Simulation summary

wurtzite indium nitride by r²SCAN => mean In Bader volume 15.6 Å^3, mean N Bader volume 15.6 Å^3
HfTiNb2C4 in P2/m by r²SCAN => mean Hf Bader volume 10.6 Å^3, mean Ti Bader volume 8.2 Å^3, mean Nb Bader volume 10.8 Å^3, mean C Bader volume 12.4 Å^3
BaFe(BO3)2 in P-1 by r2SCAN+U => mean Ba Bader volume 24.0 Å^3, mean Fe Bader volume 7.0 Å^3, mean B Bader volume 1.7 Å^3, mean O Bader volume 14.5 Å^3
Sr3ZnGe2O8 in P-3m1 by r²SCAN => mean Sr Bader volume 16.7 Å^3, mean Zn Bader volume 8.3 Å^3, mean Ge Bader volume 7.5 Å^3, mean O Bader volume 14.6 Å^3
Hf2V2GeSi in P4mm by r²SCAN => mean Hf Bader volume 15.2 Å^3, mean V Bader volume 12.0 Å^3, mean Ge Bader volume 21.4 Å^3, mean Si Bader volume 20.8 Å^3
EuPd2Sn2 in P4/nmm by r²SCAN => mean Eu Bader volume 21.2 Å^3, mean Pd Bader volume 23.1 Å^3, mean Sn Bader volume 23.0 Å^3
Ti2MnNiRh2Al2 in P-4m2 by r²SCAN => mean Ti Bader volume 9.1 Å^3, mean Mn Bader volume 14.9 Å^3, mean Ni Bader volume 15.4 Å^3, mean Rh Bader volume 22.1 Å^3, mean Al Bader volume 6.5 Å^3
Y5Au4Zn in P4/mmm by r²SCAN => mean Y Bader volume 16.0 Å^3, mean Au Bader volume 30.7 Å^3, mean Zn Bader volume 26.7 Å^3
Rh4AuGa3 in P4/mmm by r²SCAN => mean Rh Bader volume 15.8 Å^3, mean Au Bader volume 16.9 Å^3, mean Ga Bader volume 11.0 Å^3
C8H8I2NO2Rh in P-1 by r2SCAN+rVV10 => mean N Bader volume 10.4 Å^3, mean H Bader volume 6.2 Å^3, mean Rh Bader volume 20.5 Å^3, mean C Bader volume 10.6 Å^3, mean O Bader volume 21.1 Å^3, mean I Bader volume 49.3 Å^3
LaAuAl in P-6m2 by r²SCAN => mean La Bader volume 22.5 Å^3, mean Au Bader volume 33.2 Å^3, mean Al Bader volume 16.6 Å^3
Y8CAs3S3 in R-3m by r²SCAN => mean Y Bader volume 18.1 Å^3, mean C Bader volume 22.3 Å^3, mean As Bader volume 33.4 Å^3, mean S Bader volume 28.9 Å^3
Mg3Ag2Ga2 in Immm by r²SCAN => mean Mg Bader volume 6.9 Å^3, mean Ag Bader volume 30.8 Å^3, mean Ga Bader volume 23.2 Å^3
BiFe2InO6 in R3 by r2SCAN+U => mean Bi Bader volume 16.8 Å^3, mean Fe Bader volume 7.7 Å^3, mean In Bader volume 12.4 Å^3, mean O Bader volume 12.4 Å^3
Ba2YF7 in P2_1/c by r²SCAN => mean Ba Bader volume 23.1 Å^3, mean Y Bader volume 12.2 Å^3, mean F Bader volume 15.3 Å^3
KMoF4 in P-1 by r2SCAN+U => mean K Bader volume 20.2 Å^3, mean Mo Bader volume 12.9 Å^3, mean F Bader volume 15.7 Å^3